[r2SCAN + SOC] Ca5Ga2Sb6 (No. 55), conduction electrons (remark: The undoped crystal's own electrons and holes change the coefficient by 10 μV/K or more up to 10¹⁹ per cm³ at 300 K, up to 10²⁰ at 600 K and up to 10²⁰ at 900 K, and the second set's often at heavier doping and lower temperature too. Those values hang on the gap, and on giving electrons and holes the same relaxation time. r2SCAN usually makes a gap too narrow. HSE06 gives these bands a gap of 0.30 eV): max. power factor/τ (T = 300 K) = 9.7 ×10¹⁰ W/(m K² s), max. power factor/τ (T = 600 K) = 14 ×10¹⁰ W/(m K² s), max. power factor/τ (T = 900 K) = 13 ×10¹⁰ W/(m K² s)
[HSE06 + SOC] AgGaSeS (No. 9), conduction electrons: Seebeck coefficient at 600 K and a carrier concentration of 1e+18 cm⁻³ = -348 μV/K, Seebeck coefficient at 600 K and a carrier concentration of 1e+19 cm⁻³ = -166 μV/K, Seebeck coefficient at 600 K and a carrier concentration of 1e+20 cm⁻³ = -51 μV/K
[r2SCAN + SOC] BaHf(PO4)2 (C2/m), electrons: Seebeck coefficient at 900 K and a carrier concentration of 1e+18 cm⁻³ = -748 μV/K, Seebeck coefficient at 900 K and a carrier concentration of 1e+19 cm⁻³ = -550 μV/K, Seebeck coefficient at 900 K and a carrier concentration of 1e+20 cm⁻³ = -352 μV/K, Seebeck coefficient at 900 K and a carrier concentration of 1e+21 cm⁻³ = -156 μV/K
[r²SCAN] CsLuW2O8 (No. 13): root-mean-square displacement of tungsten atoms along a at 298 K = 0.082 angstrom, rms vibrational amplitude of W in the b direction at 298 K = 0.071 angstrom, rms thermal displacement of W atoms parallel to c at 298 K = 0.070 angstrom, root-mean-square displacement of oxygen atoms along a at 298 K = 0.105 angstrom, rms vibrational amplitude of O in the b direction at 298 K = 0.096 angstrom, rms thermal displacement of O atoms parallel to c at 298 K = 0.093 angstrom
[r²SCAN] B2AsP (No. 122): static εr = 9.2
[r²SCAN] tantalum oxyphosphate (TaO(PO4)) (No. 9) (remark: signs depend on the cell's orientation): electro-optic tensor element r33 = 74.8 pm/V, electro-optic tensor element r31 = 41.2 pm/V, electro-optic tensor element r53 = 34.8 pm/V, electro-optic tensor element r13 = 32.3 pm/V, electro-optic tensor element r51 = 20.6 pm/V, electro-optic tensor element r11 = 19.8 pm/V
[r2SCAN+U] Ni2FeNbO6 (No. 146), 300 K: median mean free path of heat-carrying phonons = 44 nm, median heat-carrier speed = 3.6 km s⁻¹, median relaxation time τ of the heat carriers = 10 ps
[r²SCAN] BaYAgS3 (No. 63): highest LO frequency of the IR-active modes = 295 cm⁻¹
[r2SCAN+rVV10] HgCd3S4 (No. 31): gravimetric heat capacity at constant volume (298 K) = 0.278 J/g·K
[r2SCAN+rVV10 and r2SCAN] BaSrTeS (R3m): elastic stiffness constant C11 = 70.2 GPa, elastic stiffness constant C12 = 22.6 GPa, elastic stiffness constant C13 = 29.6 GPa, elastic stiffness constant C33 = 65.1 GPa, elastic stiffness constant C44 = 33.7 GPa, elastic stiffness constant C14 = 10.3 GPa
[r²SCAN] Ba2TaMoN5 (No. 36), 300 K: frequency below which phonons contribute 50% of κL = 53 cm⁻¹, frequency below which phonons contribute 90% of κL = 175 cm⁻¹
[r²SCAN] rhombohedral β-copper(I) thiocyanate: maximum Pockels coefficient r_max = 2.26 pm/V, maximum n³r = 35.3 pm/V, maximum electro-optic figure of merit n³r/ε (ε along the field) = 5.53 pm/V
[r²SCAN] Pb3Cd3(BO3)4 (No. 176): wavenumber ν̃ of the most intense IR line = 1199 cm⁻¹, integrated IR intensity (strongest peak) = 4621 km/mol, total intensity of the IR-active modes = 18673 km/mol, highest LO frequency of the IR-active modes = 1355 cm⁻¹
[r2SCAN and r2SCAN+rVV10] ZnGa2Te2Se2 (No. 1) (remark: signs depend on the cell's orientation): electro-optic tensor element r63 = 4.21 pm/V, electro-optic tensor element r52 = 4.20 pm/V, electro-optic tensor element r41 = 4.13 pm/V, electro-optic tensor element r43 = 1.27 pm/V, electro-optic tensor element r32 = 1.03 pm/V, electro-optic tensor element r22 = 0.97 pm/V
[r²SCAN] Ag2CuSbS4 (I-42m): rms vibrational amplitude of silver along a single axis at T = 298 K = 0.190 angstrom, rms vibrational amplitude of copper along a single axis at T = 298 K = 0.144 angstrom, rms vibrational amplitude of antimony along a single axis at T = 298 K = 0.102 angstrom, rms vibrational amplitude of sulfur along a single axis at T = 298 K = 0.126 angstrom
[HSE06 + SOC] HgCdTe2 (No. 115), holes: Seebeck coefficient at 300 K and a carrier concentration of 1e+18 cm⁻³ = 443 μV/K, Seebeck coefficient at 300 K and a carrier concentration of 1e+19 cm⁻³ = 250 μV/K, Seebeck coefficient at 300 K and a carrier concentration of 1e+20 cm⁻³ = 92 μV/K, Seebeck coefficient at 300 K and a carrier concentration of 1e+21 cm⁻³ = 27 μV/K